[RPBE on r²SCAN geometries] ZrC in Fm-3m, Mg in solid solution, rich limits from the elemental reference phases or the onset of spontaneous vacancy formation, neglecting secondary compound phases (remark: not checked against measurements): activation energy for interstitial diffusion at equilibrium under Zr-rich conditions, referenced to the most stable site = 4.85 eV, activation energy for interstitial diffusion at equilibrium under C-rich conditions, referenced to the most stable site = 5.72 eV
[r²SCAN+rVV10//rev-vdW-DF2] the reaction Mo(CH2CHCH2)Cp(CO)2(g) + 23/3 O3(g) → Mo(s) + 10 CO2(g) + 5 H2O(g) (remark: this method missed its lab check, putting depositions too far uphill): electronic energy of reaction = -61.83 eV, reaction free energy at 200 °C with each gas at 1 bar = -65.50 eV, reaction free energy at 300 °C with each gas at 1 bar = -66.35 eV, reaction free energy at 400 °C with each gas at 1 bar = -67.18 eV
[DFT (r2SCAN)] amorphous GaZnO_x (Ga/Zn = 1/5), O atom (bonded to 4 Zn; 3.75 Å from the defect) at an O vacancy (charge 0; the missing O was bonded to 1 Ga and 2 Zn; nearest metals Zn at 1.6 Å, Zn at 1.6 Å, Ga at 2.4 Å, Zn at 2.7 Å and Zn at 2.8 Å) (remark: such values missed their lab check; a learned potential made the glass): ¹⁷O quadrupole coupling constant (C_Q) = 2.27 MHz, η (EFG) = 0.79
[ωB97X-D3(BJ)] the reactant complex of the gas-phase abstraction Si(OCH3)4 + O → Si(OCH2)(OCH3)3 + OH, triplet: S − S(separated reactants) at 298 K and 1 bar = -92.9 J/(mol K), Hirshfeld charge of the first reactant fragment = -0.02 e, fragment spin population of reactant 1 = 0.05
[DFT-PBEsol] single yttrium atom on the (110) face of rhodium (remark: the same calculation in r2SCAN+rVV10 missed its lab check on metal adatoms): adsorption energy relative to the free atom (negative = bound) = -7.206 eV
[r²SCAN+rVV10 on rescaled r²SCAN geometries] RuSi in Pm-3m, one Ar atom captured by the Si monovacancy, Ar adjacent to 8 Ru and 6 Si (remark: not checked against measurements; the small cell strains the interstitial, raising its energy): Eb of interstitial Ar to the vacancy (no ZPE, Eb > 0 for attraction) = 6.54 eV, trapping energy of interstitial argon at the vacancy (positive if trapping is favourable, including r2SCAN zero-point energy) = 6.54 eV
[DFT (r2SCAN)] amorphous InGaO_x (In/Ga = 1/2), In atom (bonded to 6 O at 2.09 to 2.35 Å), quenched sample no. 3, free of defects (remark: such values missed their lab check, which had only other elements; a learned potential made the glass): QCC C_Q for In-115 = -166 MHz, η (EFG) = 0.64
[DFT (r2SCAN)] amorphous InGaO_x (In/Ga = 1/5), O atom (bonded to 3 Ga; 3.62 Å from the defect) at interstitial H (charge -1; as H on metal; nearest metals Ga at 1.6 Å, Ga at 2.3 Å, Ga at 2.4 Å, Ga at 2.9 Å and In at 3.2 Å) (remark: such values missed their lab check; a learned potential made the glass; usually not the lowest form at this charge): ¹⁷O quadrupole coupling constant (C_Q) = 4.99 MHz, η (EFG) = 0.64
[RPBE at r²SCAN's lattice] c-BN, H(i)-Si(B) associate, charge 0, C3v symmetry, local vibrational mode: the highest of 2, mainly a stretch of Si-H: harmonic wavenumber = 2632 cm-1
[DFT-PBEsol] β-Si3N4(0001) with 6.0 NH2/nm² and 6.0 NH/nm², band of the N-H stretch of hydrogen-bonded NH2 bonded to Si (the lower in wavenumber of 2 such; one mode per cell) at the reacting site after the step N-Hf(NH2)(NMe2)2* + NH3 → N-Hf(NH2)2(NMe2)* + HNMe2 (earlier: Hf(NMe2)4 binds at N-H and loses NMe2 as HNMe2, then NH3 replaces the grafted group's NMe2 with NH2, releasing HNMe2), lateral cell size 1.5 nm² (remark: such values missed their lab check in r2SCAN+rVV10; another conformer than in r2SCAN+rVV10; the product may have lower forms): harmonic wavenumber = 3117 cm-1
[r²SCAN+rVV10] tetragonal (P42/nmc) phase of Hf0.5Zr0.5O2 doped with K on 6.25% of cation sites, with 4.69% of the O sites vacant for charge compensation, σ = 0, single SQS configuration, Hf15Zr15K2O61 (remark: the tetragonal cell is distorted, and is tetragonal only on average): Born effective charge Z* of K (average) = 1.21 e, Born effective charge Z* of Hf (average) = 5.19 e, Born effective charge Z* of Zr (average) = 5.30 e, Born effective charge Z* of O (average) = -2.62 e
[DD-PBE0 on HSE06 geometries] baddeleyite-type HfO2, Zr(Hf)-F(O) associate, charge 0, spin 1/2, on the O site with 3 Hf at a mean 2.08 Å, about C1 symmetry, nucleus: Hf with 7 O at 2.04 to 2.25 Å, 5.79 Å from the atom with the most spin (remark: hardly checked against measurements for such a metal; the isotropic part lacks core polarization): isotropic component of the ¹⁷⁷Hf hyperfine tensor = 5.25 MHz, dipolar ¹⁷⁷Hf hyperfine coupling constant T (A∥ = a_iso + 2T) = -0.16 MHz
[hybrid DFT (HSE06)] interstitial O near the interface of amorphous SiO2 on amorphous InGaZnO4 (model 2), 5.2 Å into the amorphous InGaZnO4 from interface 2, bonded to 1 O at charge +2, bonded to 1 Si + 2 Zn at charge -2 (remark: one site in one model; its depth differs with its charge; this method missed its lab check): Fermi-contact term A_iso for O-17, atom of highest spin density, q = +1 = -46.5 MHz
[RPBE//rev-vdW-DF2] reaction NiCp(NO)* + H* → Ni(NO)* + CpH* on Si-terminated NiSi2(111) precovered with 7.8 H per nm², simulation cell of 1.15 nm² in the surface plane (remark: the layer rearranges into a higher form than its reference, and a lower one may exist; the surface itself rearranges; DFT didn't follow the whole path): barrier height from the separately adsorbed reactants = 0.98 eV
[r²SCAN with half a core hole] amorphous InGaZnO_x (In/Ga/Zn molar ratio 2/3/1), O atom (neighbours Ga at 1.79 Å (which has 4 O), In at 2.09 Å (6 O); 3.47 Å from the defect) at an O vacancy (charge +2; the missing O was bonded to 1 In, 1 Ga and 1 Zn; nearest metals In at 2.8 Å, Zn at 2.9 Å, Ga at 3.1 Å, In at 3.3 Å and Ga at 3.5 Å), 1 eV smearing, energy calibration from the experimental ZnO peak position (remark: such values missed their lab check; a learned potential made the glass; includes a lasting rearrangement of the glass): O K-edge absorption onset at a cross section of 0.25 Mb = 531.24 eV, normalized first moment of the O K-edge XAS spectrum over 528–548 eV = 538.54 eV, O K-edge NEXAFS peak position (1st of 3) = 534.7 eV, hν at the 2nd of 3 O K-edge absorption maxima = 540.0 eV, photon energy at the 3rd of 3 O K-edge absorption maxima = 546.4 eV
[HSE06 ΔSCF] HfO2/SiO2 on Si0.75Ge0.25(001) strained to Si, Si atom (bonded to 2 H at 1.48 to 1.49 Å, 1 O at 1.64 Å and 1 Ge at 2.38 Å; bonded to the added H; 0.2 Å into the amorphous SiO2 from the Si0.75Ge0.25/SiO2 interface at the channel's lower face) at interstitial H (charge 0; spin moment 1 μB; 1.4 Å into the amorphous SiO2 from the Si0.75Ge0.25/SiO2 interface at the channel's lower face) in a stack (remark: atoms' shifts narrowly missed their lab check; one small model of the interface; the alloy is an ordered stand-in; the mean of any spin-split line; the frozen core made Si's shifts 12% too large in test molecules; includes this model's interface dipole): ΔEB(Si 2p) with respect to the mean EB inside the Si0.75Ge0.25 without the defect = 1.25 eV
[DD-RSH-CAM] Al7BN8 in Cm, Mg(B), atomically ordered alloy (remark: a further charge may be stable; this method missed its lab check): max. stable charge state q = 1 e
[optB86b-vdW on r²SCAN geometries] V2N in P-31m, Au migration by the vacancy mechanism, on V's site, paired with a vacancy of V (remark: the same calculation in r2SCAN missed its lab check): extrinsic diffusion activation energy (fixed vacancy concentration) = 2.11 eV
[r²SCAN+rVV10] hydroxylated bixbyite In2O3(111) with 3.4×10¹⁴ cm⁻² bridging OH groups, reaction OH* + EtOH → OEt* + H2O (surface group's replacement), 1.78 nm² slab cell: In-O internuclear distance across the new bond in the optimized product structure = 2.28 Å
[rev-vdW-DF2] reaction AlCpI2* → AlCpI* + I* on Al-terminated NiAl(100) (remark: this method puts whole depositions too far uphill; an adsorbate's ring lies on the surface, and has nearly left its metal): surface reaction energy ΔE, each adsorbate in its own cell = -0.43 eV
[hybrid DFT (HSE06)] rutile TiO2 in P42/mnm, Ni on Ti's site, net spin 1 μB at charge -1 and 2 μB at charge -2 (remark: depends on the cell's size; such values missed their lab check): E_rel (q = -1, from the q = -2 geometry) = 1.07 eV, mean number of phonons emitted (Huang–Rhys factor) on relaxing in charge state -1 from the charge -2 geometry = 27, ħω_eff, charge state q = -1, along the -1/-2 configuration coordinate = 34 meV, E_rel (q = -2, from the q = -1 geometry) = 1.22 eV, mean number of phonons emitted (Huang–Rhys factor) on relaxing in charge state -2 from the charge -1 geometry = 31, ħω_eff, charge state q = -2, along the -1/-2 configuration coordinate = 34 meV
[DFT (r2SCAN)] TiB2 in P6/mmm, added Ge atom, on a B site, having kicked out the B atom: q_Bader(Ge) = -0.74 e, μ(Ge) = 0 μ_B, defect relaxation volume = 20.5 Å3, minimum Ge-B distance = 1.94 Å, minimum Ge-Ti distance = 2.45 Å
[r²SCAN+rVV10] OH/H-terminated Si0.5Ge0.5(100) (OH on Si and H on Ge in each dimer, alternating sides of the row), etch step (*GeH)(*Si)2Si(OH) + H2O(g) + H2O(g) → (*GeH)(*Si)Si(OH)2 + *SiH + H2O(g) (H2O breaking the Si-Si back bond, with a second H2O as the proton's relay), silicon atom with starting bonds of 1.66 Å to oxygen, 2.35 and 2.36 Å to silicon and 2.47 Å to germanium, losing the 2.36 Å bond, 1.22 nm² simulation cell (remark: one random arrangement of the alloy): Si-O distance at the transition state (a bond that the reaction forms) = 1.71 Å, O-H distance at the transition state (a bond that the reaction forms) = 1.06 Å, Si-H distance at the transition state (a bond that the reaction forms) = 1.95 Å, O-H distance at the TS (shorter of the two bonds cleaved) = 1.11 Å, O-H bond length at the saddle point, longer of two broken bonds = 1.40 Å, TS bond distance of the Si–Si bond cleaved in the reaction = 3.52 Å
[optB88-vdW//rev-vdW-DF2] reaction Al(CH3)3* → Al(CH3)2* + CH3* on Al-terminated RuAl(100) precovered with 2.5 (EtCp) per nm², simulation cell of 1.61 nm² in the surface plane (remark: the same calculation in rev-vdW-DF2 missed its lab check on clean surfaces' barriers; the layer rearranges into a higher form than its reference, and a lower one may exist; an adsorbed state may be short-lived; the barrier may be far too high, as the path may not begin at the reactant's lowest pose; the saddle has no imaginary mode on a rigid slab; the search may have missed a lower arrangement of the layer): reverse barrier height, Eb,rev, from products at infinite separation on the surface = 0.34 eV